DFT results

Calculations on AlGaP2 [Cm] with DFT (r2SCAN) yield a mean Al–neighbor distance (4 nearest neighbors) of 2.429 angstrom.
With DFT (r2SCAN), we obtain for a nanosheet of PbBi$_{2}$Te$_{4}$ (lead bismuth telluride) [R3m] (2 layers) (remark: doubtful) a work function Φ of 5.71 eV.
Calculations on Li$_{2}$Ag$_{2}$Sn$_{2}$SbAs$_{3}$ [Fmm2] with PBE+D3 yield a density of states within about 0.4 eV of the Fermi energy of 0.185 states/eV per atom and an alloy formation enthalpy from the P$\bar{4}$m2 parent compounds LiAgSnSb$_{2}$ and LiAgSnAs$_{2}$ of 4.315 meV per atom.
Calculations on a neutral Cd$_{\mathrm{Zn}}$ center in CdZnS$_{2}$ (cadmium zinc sulfide) [P$\bar{4}$m2] (32-atom cell) with WC yield a calculated width of the largest electronic gap close to E$_{F}$ of 1.469 eV and a calculated occupied-unoccupied gap of 1.469 eV.
With DFT (PBEsol), we obtain for the (100) rutile vanadium dioxide surface [P4$_{2}$/mnm] (4.5 Å film) a density of states within about 0.2 eV of the Fermi energy of 0.391 states/eV per atom and a DOS spin polarization near E$_{F}$ of 97.07 %.
With DFT (PBE), we obtain for As substituting for Si in Hf2Zr2Si4Se3S [Cm] (1 in 16) an a-axis length of 7.235 angstrom, a length of lattice vector b of 7.226 angstrom, a lattice constant c of 9.078 angstrom, a mean distance between the dopant and its 8 nearest neighbours of 2.716 angstrom and a ΔV/V (per-atom volumes) of 0.185 %.
Calculations on a neutral N$_{\mathrm{i}}$ center in wurtzite gallium nitride [P6$_{3}$mc] (36-atom cell, Ga-rich) with DFT (PBEsol) yield a formation energy E$_{f}$ of 5.82 eV.
Calculations on a nanosheet of InGa$_{5}$S$_{6}$ (indium gallium sulfide) with DFT (PBEsol) (remark: doubtful) yield an electron affinity χ of 3.88 eV.